pristine TiN(100), reaction RuO4 → RuO3* + O* at a full inhibitor layer of thiophene (bound by thiophene → C4H3S* + ½ H2; 3.9 per nm²), less one molecule per cell,, 1.78 nm² of surface per supercell | r2SCAN+rVV10 (remark: not checked against measurements; its electronic state is in doubt; other bonds change too) | final-state energy with products adsorbed, relative to reactants at infinite separation -6.76 eV
fluorinated monoclinic HfO2(-111) surface at a F coverage of 18.3 nm⁻², ligand transfer F* + HCOOH → HCOO* + HF, which hands HCOO to a top Hf atom (originally bonded to 5 F and 3 O), periodic surface cell, 1.31 nm² in area | RPBE//r2SCAN+rVV10 (remark: not checked against measurements; the product has a lower form; the starting site has a lower form; the surface is metastable, as it has a lower form) | E_rxn, isolated reactants to isolated products 1.29 eV | energy change on desorption of the gaseous product -0.09 eV
decomposition of chemisorbed or physisorbed Al(C2H5)3Cl to surface-bound Al(C2H5)3 and Cl on Al/Ni-terminated NiAl(110) | optB88-vdW//rev-vdW-DF2 (remark: this method puts whole depositions too far uphill) | reaction energy with each species adsorbed separately -0.04 eV
the reaction SiH3Cl* → SiH2Cl* + H* on Mo/Si-terminated tetragonal MoSi2(110) | r2SCAN+rVV10//rev-vdW-DF2 (remark: not checked against measurements) | reaction energy with each species adsorbed separately 0.14 eV
O-transfer step from adsorbed MoO3 to the Mo(321) surface, MoO3* → MoO2* + O* | optB88-vdW//rev-vdW-DF2 (remark: this method puts whole depositions too far uphill) | reaction energy with each species adsorbed separately -0.85 eV
reaction Ru(C2H5)Cp(CO)* → RuCp(CO)* + C2H5* on Ru(10-11) | rev-vdW-DF2 (remark: this method puts whole depositions too far uphill; a bond is so stretched that an adsorbate may be little more than its pieces) | reaction energy with each species adsorbed separately -0.42 eV
pristine Cu(111), reaction Ru(EtCp)(dmpd) → C14H19Ru* + H* (by C-H scission; Ru(EtCp)(dmpd) = (2,4-dimethylpentadienyl)(ethylcyclopentadienyl)ruthenium), 0.88 nm² of surface per supercell | RPBE//r2SCAN+rVV10 (remark: not checked against measurements) | final-state energy with products adsorbed, relative to reactants at infinite separation 1.67 eV
pristine W(110), reaction MoCp2H2 → MoH(C5H5)2* + H* (MoCp2H2 = bis(cyclopentadienyl)dihydridomolybdenum), 1.13 nm² of surface per supercell | optB88-vdW//r2SCAN+rVV10 (remark: not checked against measurements) | final-state energy with products adsorbed, relative to reactants at infinite separation -4.75 eV
Si(001) 2x1 (rest of the surface covered with Cl), reaction SiHCl(g) → SiHCl* (addition to dangling bonds; the Si atom bridges the two sites) at the two atoms of one dimer (bare Si and bare Si), simulation box cross-sectional area: 2.36 nm2 | HSE06-D3(BJ)//r2SCAN+rVV10 (remark: not checked against measurements) | E(product) − E(separated reactants) -3.40 eV
Cl loss from SiCl3CH3* to give SiCl2CH3* and Cl* on the Si-terminated (210) facet of TiSi (axis convention b < c < a) | RPBE//rev-vdW-DF2 (remark: not checked against measurements) | reaction energy with each species adsorbed separately -0.88 eV
H transfer from adsorbed CH3C to the Si/Ti-terminated C54-TiSi2(131) surface (unit cell with a < b < c) to give CH2C* and H* | optB88-vdW//rev-vdW-DF2 (remark: not checked against measurements) | reaction energy with each species adsorbed separately 0.16 eV
splitting of Ru(CH3)Cl3* into RuCl3* and CH3* on the RuAl(100) surface with aluminum as the outermost layer | optB88-vdW//rev-vdW-DF2 (remark: this method puts whole depositions too far uphill; a bond is so stretched that an adsorbate may be little more than its pieces) | reaction energy with each species adsorbed separately 0.16 eV
decomposition of chemisorbed or physisorbed AlH2(CH3) to surface-bound AlH(CH3) and H on Al/Co-terminated CoAl(110) | optB88-vdW//rev-vdW-DF2 (remark: this method puts whole depositions too far uphill) | reaction energy with each species adsorbed separately -0.16 eV
amorphous Si3N4 with surface densities of 4.3 NH2 and 4.3 NH per nm², reaction HfI4 → HfI3* + I*, 1.16 nm² of surface per supercell | optB88-vdW//r2SCAN+rVV10 (remark: not checked against measurements; its edge-sharing tetrahedra may be unusually reactive; one patch of a glass that a learned potential made; the slab has a lower form) | final-state energy with products adsorbed, relative to reactants at infinite separation -2.18 eV
H dissociation step SiH2OC(CH3)(CHC(CH3)(O))(ad) → SiHOC(CH3)(CHC(CH3)(O))(ad) + H(ad) on the Si-terminated PtSi(011) slab (bulk cell with b < a < c) | r2SCAN+rVV10//rev-vdW-DF2 (remark: not checked against measurements) | reaction energy with each species adsorbed separately -0.78 eV
decomposition of chemisorbed or physisorbed AlClI to surface-bound AlI and Cl on Al/Rh-terminated RhAl(110) | optB88-vdW//rev-vdW-DF2 (remark: this method puts whole depositions too far uphill; a pose with a barely broken bond is lower) | reaction energy with each species adsorbed separately 0.15 eV